Calculated properties

According to PBEsol ΔSCF on r2SCAN+rVV10 geometries, a surface Ir atom (bonded to 9 Ir, and to C of the adsorbate; 1.1 Å below the adsorbate-free surface's top heavy atom; one of 2 alike) beside reacted InMe3 (split into CH3In (on Ir) and 2 × CH3 (on Ir)) on (111) surface of iridium with 25% of its fcc hollows occupied by oxygen in a 2×2 superstructure (coverage 0.98 per nm²) (remark: its lab check passed, but had no case like this; other products may be lower) has a core-level Ir 4f7/2 binding energy (from the Fermi level, calibrated to one measured line) of 60.39 eV and a core-level Ir 4f7/2 binding-energy shift (relative to the substrate's own line) of -0.42 eV.